DFT results

- Al4As2Se3 (Imm2): r2SCAN+rVV10 magnetic moment 0.00 μB per atom
- NbNiSi (Pnma): DFT (r2SCAN) magnetic moment 0.00 μB per atom
- Ca2SmIr2 (C2/m): DFT (r2SCAN) (remark: 4f moments left out) magnetic moment 0.00 μB per atom
- Li2TiMoO6 (R3): r2SCAN+rVV10 magnetic moment 0.00 μB per atom
- ZrNF (Fdd2): DFT (r2SCAN) magnetic moment 0.00 μB per atom
- Ce2Os2I (P-6m2): DFT (r2SCAN) (remark: the magnetic order is undecided) magnetic moment 0.61 μB per atom
- Ca3Zr2Ta2N8 (C2/m): DFT (r2SCAN) magnetic moment 0.00 μB per atom
- Tl2C2O5 (C2/c): r2SCAN+rVV10 magnetic moment 0.00 μB per atom
- BaCu2AsF (R-3m): DFT (r2SCAN) magnetic moment 0.00 μB per atom
- WTc2Ge (Fm-3m): r2SCAN+rVV10 magnetic moment 0.00 μB per atom
- C15 LaRu2 (Fd-3m): DFT (r2SCAN) (remark: the magnetic order is undecided) magnetic moment 0.10 μB per atom
- Ba2La4Rh11 (P-3m1): DFT-PBE magnetic moment 0.00 μB per atom
- CoSn17Se35F (Cm): DFT (LDA) magnetic moment 0.00 μB per atom
- KH2PO4 (Fdd2): DFT (r2SCAN) magnetic moment 0.00 μB per atom
- NbRh (Pmma): DFT-PBE magnetic moment 0.00 μB per atom
- AcIr3B2 (C2/m): DFT (r2SCAN) magnetic moment 0.00 μB per atom